Calculated properties

PET-OMAD-S (machine-learned potential) predicts that B1 CdO has an energy relative to zinc blende of -72.49 meV atom⁻¹.